Calculated properties

[HSE06] N_O-H complex near the a-Al2O3/a-InGaZn4O7 interface, in the amorphous InGaZn4O7, 2.2 Å away from interface 1 (remark: one site in one model; includes a wider rearrangement of the stack; the passivant doesn't stay bonded at the defect; its depth differs with its charge; not checked against measurements): binding energy (positive if bound) relative to interstitial H 6.9 Å into the amorphous InGaZn4O7, Fermi level at mid-gap of amorphous InGaZn4O7 = -0.43 eV